Rb₄AuS (R3̄m, rhombohedral), (0001) surface | the study of adsorption in HSE06 (starting from r2SCAN+rVV10's structures) | adsorption energy of CO by HSE06: -0.11 eV
SrSn3Se4 (R-3m), (01-15) surface, slab: large | the study of adsorption in HSE06 (starting from r2SCAN's structures) | adsorption energy of CO by HSE06: -0.26 eV
Cs₂SiCl₆ (Fm3̄m, cubic), (111) surface | the study of adsorption in HSE06 (starting from r2SCAN+rVV10's structures) | adsorption energy of CO by HSE06: -0.06 eV
stannite Cu2CdGeSe4 (I-42m), (110) surface, slab: large | the study of adsorption in HSE06 (starting from r2SCAN's structures) | adsorption energy of CO by HSE06: -0.63 eV